First-principles data

Calculations on the Sc$_{2}$Hf$_{3}$Pt$_{3}$Cu$_{2}$Sn$_{5}$(31-2) surface [C2] with DFT (r2SCAN) (remark: may be polar) yield a surface energy γ of 1.84 J/m2.

Calculations on V46PbBi [P4/mmm] with DFT-PBEsol yield a net spin moment of 0.00 μB/atom.